Formula	Symmetry	System	Functional	Density of states N(E) averaged over approximately E_F ± 0.4 eV [states/eV per atom]
SiTi	Cmmm	neutral Ti vacancy (V_Ti), cell size N_atoms = 32	HSE06	0.429
Zr2TiMoC4	R3m	neutral C interstitial, 32-atom cell	r2SCAN	0.235
N2TiW	P3m1	substitutional O on the N site (O_N) (next to 1 Ti and 3 W), 6.25% O substitution	SCAN	0.467
HfSe8TaTi2	Cm	-	r²SCAN+SOC	0.382
Ir2LaTi2	I4/mmm	neutral Ir vacancy (V_Ir), cell size N_atoms = 25	r²SCAN+SOC	0.915
Co2Ti13	P-1	neutral Ti-on-Co antisite (Ti_Co), cell size N_atoms = 30	HSE06	0.726
PdNi4In	F-43m	Ga substituting for In, 1 in 4	PBEsol	1.163
InPt2ScSr	I-4m2	neutral Pt vacancy (V_Pt), cell size N_atoms = 25	optB88-vdW	0.700